DFT results

transition-state theory on optB88-vdW//r2SCAN+rVV10 run on bare Cu(111), reaction [C2H5S]* + Ru(EtCp)2 → EtCp* + [C2H5S]Ru(EtCp) (Ru(EtCp)2 = bis(ethylcyclopentadienyl)ruthenium) at a full inhibitor layer of ethanethiol (bound by EtSH → C2H5S* + ½ H2; 6.1 per nm²), less one molecule per cell,, 1.48 nm² cell, gas at 10 Pa (remark: not checked against measurements; a lower path may exist; from a constrained structure, not a true saddle; with estimated vibrations) finished: base-10 logarithm of the unimolecular rate constant from the adsorbed state in s⁻¹ at 250 °C = -25.4
ωB97M-V//ωB97X-D3(BJ) run on pre-reaction complex for MoO2Br2 + B(OH)(OSiH3)2 → MoO(OB(OSiH3)2)(OH)Br2 in the gas phase, singlet; second reactant: a molecular model of boron's hydroxyl; surface modeled: silica (remark: not checked against measurements) finished: relative enthalpy at 298 K (vs. separated reactants) = -28.7 kJ mol⁻¹
rev-vdW-DF2 run on the reaction Co(iPr-dad)2* → Co(CH3CH(CH3)NCHCNCH(CH3)CH3)(iPr-dad)* + H* on Co/Si-terminated CoSi(100), iPr-dad: 1,4-diisopropyl-1,4-diazabutadiene finished: C–H distance in the transition state, breaking bond = 1.79 Å, absolute value of the transition-state imaginary frequency, frozen slab = 452 1/cm, net atomic Bader charges summed over the adsorbate in the transition state = -0.26 e, ZPVE correction to the forward barrier height = -0.18 eV
DFT (r2SCAN) run on cubic GaAs [F-43m, No. 216], sheared along [100] on (001), cell otherwise free to relax finished: change in volume when sheared to 21% strain = 0.9 %, change in volume when sheared to 24.5% strain = 0.9 %, change in volume when sheared to 28% strain = 0.5 %, change in volume when sheared to 29.9% strain = 0.2 %, change in volume when sheared to 31.5% strain = -0.1 %, change in volume when sheared to 33.2% strain = -0.6 %